We ran r2SCAN with HSE06 band edges on Ag vacancy in Ag2InAlO4 (P-3m1) (in equilibrium with the phases into which the crystal would decompose) (remark: further charges may be stable) and found that its ΔEf(q = 0) with the Fermi energy at the VBM is 2.17 eV and its ΔEf(q = -1) with the Fermi energy at the VBM is 2.44 eV.
When a missing Te atom (V_Te) in orthorhombic ordered Sr0.25Ca0.75Te (Cmmm, #65) (4i Wyckoff site with reduced coordinates (0, 0.25, 0)) is calculated with r2SCAN+rVV10 with HSE06 band edges (remark: further charges may be stable), the (2+/+) CTL above the VBM is 1.06 eV, the (2+/+) CTL below the CBM is 1.26 eV, the (+/0) CTL above the VBM is 1.94 eV and the (+/0) CTL below the CBM is 0.37 eV.